Computed values

rev-vdW-DF2 run on AbC AcB-stacked antiparallel heterobilayer of SnSe₂ on HfSe₂, stacking notation starts at the bottom, capitals mark anions, common in-plane lattice imposed on the layers (remark: not checked against measurements) finished: electrostatic potential step Δφ across the slab (vacuum above minus below) = 28.9 mV, interlayer shear mode (SM) frequency for rigid layers = 14.2 1/cm, layer-breathing mode (LBM) frequency for rigid layers = 27.5 1/cm
ωB97X-D3(BJ) run on gaseous BH(OtBu)⁺, singlet, cation of: (tert-butoxo)hydridoboron finished: Hirshfeld charge on B = 0.52 e, partial charge (Hirshfeld) of the lone H on central B = 0.07 e, Hirshfeld partial charge of the tert-butoxo ligand = 0.40 e
rev-vdW-DF2 run on clean Si0.75Ge0.25(001)-2×1, band of the rock of SiH3 bonded to Si (mixed with the motion of the slab's own bonds; 2 modes per cell) at the reacting site after the step SiH4(g) → SiH3* + H* (at the two atoms of one dimer (bare Si and bare Si)), computational cell 2.4 nm² in area (remark: the product may have lower forms) finished: intensity-weighted harmonic frequency ΣI_iω_i/ΣI_i = 498 1/cm
r2SCAN meta-GGA run on amorphous phase of In-Ga-Zn-O with 5:1:6 cation stoichiometry, O atom (bonded to 1 In, 1 Ga and 1 Zn; 3.62 Å from the defect) at interstitial H (charge -1; as a hydroxyl; nearest metals Zn at 2.3 Å, In at 2.6 Å, In at 2.8 Å, Zn at 2.9 Å and In at 2.9 Å) (remark: not checked against measurements; a learned potential made the glass; it may ionize in a larger cell; metals trap two of the electrons, and in HSE06 such forms are almost never as stable as charge +1; without the cell's charged background, about 0.2 eV higher per unit of positive charge; with the core hole its sign may differ) finished: initial-state oxygen 1s core-electron binding energy minus its mean value in the film without defects = 0.05 eV, initial-state O 1s core-level binding energy shift relative to the same atom in the defect-free structure = 0.13 eV
HSE06 hybrid DFT run on monoclinic HfO₂ [P2₁/c, no. 14], silicon substituting for hafnium (Si(Hf)), neutral charge state, relaxed off-site Si configuration finished: on-site IFC of Si (softest axis) = 25.2 eV/Å², Si self-force constant in the principal direction of intermediate stiffness = 36.9 eV/Å², Si self-force constant along the stiffest principal axis = 40.3 eV/Å²
r2SCAN meta-GGA run on amorphous phase of In-Ga-Zn-O with 1:3:6 cation stoichiometry, Zn atom (bonded to 4 O; 2.89 Å from the defect) at interstitial H (charge -1; as a hydroxyl; nearest metals Zn at 2.4 Å, Zn at 2.7 Å, In at 2.7 Å, In at 2.7 Å and In at 2.8 Å) (remark: not checked against measurements; a learned potential made the glass; metals trap two of the electrons, and in HSE06 such forms are almost never as stable as charge +1; includes a lasting rearrangement of the glass; without the cell's charged background, about 0.2 eV higher per unit of positive charge; with the core hole its sign may differ) finished: initial-state zinc 1s core-electron binding energy minus its mean value in the film without defects = -0.28 eV, initial-state Zn 1s core-level binding energy shift relative to the same atom in the defect-free structure = 0.02 eV
scalar-relativistic r2SCAN run on an isolated pair of neutral Mg and Sb atoms, lowest electronic state found finished: energy of the next electron configuration found above the lowest at 1.4 Å separation = 0.26 eV, energy of the next electron configuration found above the lowest at 1.5 Å separation = 0.03 eV, energy of the next electron configuration found above the lowest at 1.6 Å separation = 0.23 eV, energy of the next electron configuration found above the lowest at 1.8 Å separation = 0.78 eV, energy of the next electron configuration found above the lowest at 2.2 Å separation = 0.55 eV, energy of the next electron configuration found above the lowest at 2.4 Å separation = 0.13 eV
PBEsol + Boltzmann transport run on P-3m1 Pt2Al3(01-12) with one adsorbed Cl atom per cell, in-plane cell area 151 Å² (remark: the same calculation in r2SCAN missed its lab check on pure metals) finished: 1 − p, with p the Fuchs specularity parameter (0 for specular reflection) = 0.544, direction-averaged (ρ − ρ_bulk)·d per surface of a thick film = 15.54 μΩ cm nm, (ρ − ρ_bulk)·d per surface of a thick film, current parallel to [21̄1̄0] = 4.59 μΩ cm nm, (ρ − ρ_bulk)·d per surface of a thick film, current parallel to [011̄1̄] = 26.81 μΩ cm nm, diffuse surface scattering cross section per defect = 4.2 Å², increase in ρt over the clean surface, normalized to 1 defect per nm² = 1.21 μΩ cm nm
LAK on r2SCAN geometries run on amorphous phase of In-Ga-Zn-O with 10:1:1 cation stoichiometry, O atom (bonded to 2 In and 1 Ga; 2.96 Å from the defect) at an O vacancy holding one H (charge +1; as H on metal; the missing O was bonded to 2 In and 1 Ga; nearest metals Ga at 2.0 Å, In at 2.4 Å, In at 2.7 Å, In at 3.1 Å and In at 3.3 Å) (remark: such values missed their lab check; a learned potential made the glass) finished: ¹⁷O C_Q = 4.50 MHz
r2SCAN on r2SCAN+rVV10 geometries run on adsorbate-free Rh (111) facet, surface Rh atom (bonded to 9 Rh, and to C of the adsorbate; 0.1 Å above the adsorbate-free surface's top heavy atom) beside reacted MgCp2 (split into C5H5Mg (on Rh) and C5H5 (on Rh)), adsorption density 1.01 nm⁻² (remark: other products may be lower) finished: ground-state Bader charge of Rh = 0.07 e, atoms-in-molecules (AIM) charge on Rh with the core vacancy present and its charge counted = -0.06 e
r2SCAN meta-GGA run on amorphous InGaZnO₄, Zn atom (bonded to 4 O; 3.92 Å from the defect) at an O vacancy holding one H (charge -1; as H on metal; the missing O was bonded to 1 In, 1 Ga and 1 Zn; nearest metals Zn at 2.0 Å, In at 2.1 Å, Ga at 2.2 Å, Ga at 2.6 Å and Ga at 2.9 Å) (remark: not checked against measurements; a learned potential made the glass; it may ionize in a larger cell; metals trap two of the electrons, and in HSE06 such forms are almost never as stable as charge +1; without the cell's charged background, about 0.2 eV higher per unit of positive charge; with the core hole its sign may differ) finished: initial-state zinc 1s core-electron binding energy minus its mean value in the film without defects = -0.22 eV, initial-state Zn 1s core-level binding energy shift relative to the same atom in the defect-free structure = 0.06 eV
DD-PBE0 run on an interstitial N2 molecule in amorphous In-Ga-Zn oxide (In:Ga:Zn = 2:1:3), Fermi level at the conduction band minimum, against N2 gas (remark: a learned potential made the glass; not checked against measurements; without dispersion) finished: std. dev. of E_form over sites bordering voids at charge 0 = 0.58 eV